DFT results

| compound | case | functional | remark | q_Bader(ads) [e] | work function shift upon adsorption [eV] | top harmonic vibrational frequency of the adsorbed species [cm⁻¹] |
|---|---|---|---|---|---|---|
| WOCl4 adsorbed on Si-terminated tetragonal WSi2(112) precovered with 4.8 CH3 per nm² | 1.24 nm² cell | rev-vdW-DF2 | includes a transfer of charge that depends on the cell, and is probably overstated | -0.45 | 1.31 | 982 |
| EtCpH adsorbed on Ni/Si-terminated NiSi(111) precovered with 1.9 (EtCp) per nm² | 1.54 nm² cell, EtCpH: 1-ethylcyclopentadiene | rev-vdW-DF2 | - | -1.94 | -0.05 | 2991 |